GGA-PBEsol predicts that SrY₃In₂(110) (space group Pmc2₁) (slab thickness = 14.0 Å) has a surface energy σ of 1.08 J/m². GGA-PBEsol predicts that Mn₅Si(101̄0) (space group P6̄2m) (slab thickness = 3.7 Å) (remark: doubtful) has a work function φ of 4.36 eV.